Simulation summary

[r²SCAN] amorphous InGaZnO4 (cooled at 270 K/ps), Zn atom (bonded to 4 O; 3.19 Å from the defect) (the lower in coupling of 2 such) at an O vacancy holding two H (charge +2; as one H on metal and a hydroxyl; the missing O was bonded to 3 Zn; nearest metals Zn at 1.8 Å, Zn at 2.2 Å, Zn at 2.5 Å, Zn at 3.2 Å and In at 3.7 Å) (remark: such values missed their lab check; a learned potential made the glass): QCC C_Q for Zn-67 = 16.7 MHz, η (EFG) = 0.78